With PBE+D4, we obtain for Al (+1.5% (001) biaxial strain) (remark: doubtful: the k-mesh, or the interpolation on it, may be too coarse) a strain energy per atom of 4.724 meV atom⁻¹ and an average in-plane stress (σxx + σyy)/2 (tensile > 0) of 2.680 GPa.

With optB88-vdW, we obtain for B2 MgAg (Pm3̄m) (+2.4% (110) biaxial strain) (remark: doubtful) a strain energy per atom of 8.926 meV atom⁻¹.

Calculations on rock-salt LaP (Fm-3m) (-0.75% uniaxial strain along [001]) with MACE-MPA-0 (machine-learned potential) yield a strain energy per atom of 0.705 meV atom⁻¹ and a longitudinal stress in uniaxial tension (+) or compression (−) of -1.097 GPa.

With GFN1-xTB (tight binding), we obtain for Al2PAs (P-4m2) (+3% biaxial strain in the (001) plane) a strain energy per atom of 10.28 meV atom⁻¹ and an average in-plane stress (σxx + σyy)/2 (tensile > 0) of 2.445 GPa.

With Tersoff (force field), we obtain for zinc-blende SiGe (F-43m) (-0.5% biaxial strain in the (001) plane) a strain energy per atom of 0.513 meV atom⁻¹ and an average in-plane stress (σxx + σyy)/2 (tensile > 0) of -0.776 GPa.

With CHGNet 0.3.0 (machine-learned potential), we obtain for Al1 As1 (+1.5% biaxial strain in (110), no Poisson relaxation) a strain energy per atom of 4.333 meV atom⁻¹ and an average in-plane stress (σxx + σyy)/2 (tensile > 0) of 1.918 GPa.

Calculations on Mg1 O2 Zn1 (P4/mmm) (+1.5% shear, axes [001] and [100]) with rigid-ion Morse (force field) yield a strain energy per atom of 0.743 meV atom⁻¹ and a shearing stress of 1.709 GPa.

With PBE, we obtain for Ga-I (ε = +1% along [100], all other strain components zero) (remark: doubtful) a strain energy per atom of 0.561 meV atom⁻¹.

With vdW-DF, we obtain for C1 N1 Na1 O1 (R3m) (-1% (112̄0) biaxial strain) a strain energy per atom of 0.639 meV atom⁻¹ and an average in-plane stress (σxx + σyy)/2 (tensile > 0) of -0.703 GPa.

Calculations on N2 Si1 Zn1 (R3m) (+4.5% biaxial strain in (112̄0), no Poisson relaxation) with PET-OMAD-S (machine-learned potential) yield a strain energy per atom of 50.72 meV atom⁻¹ and an average in-plane stress (σxx + σyy)/2 (tensile > 0) of 15.12 GPa.

Calculations on hcp Cd (P63/mmc) (+1.5% shear strain between [0001] and [11-20]) with PET-OMat-S (machine-learned potential) yield a strain energy per atom of 0.128 meV atom⁻¹ and a shearing stress of 0.118 GPa.

Calculations on S1 Te1 Zn2 (P3m1) (+3% (0001) biaxial strain) with Stillinger-Weber (force field) yield a strain energy per atom of 23.82 meV atom⁻¹ and an average in-plane stress (σxx + σyy)/2 (tensile > 0) of 4.795 GPa.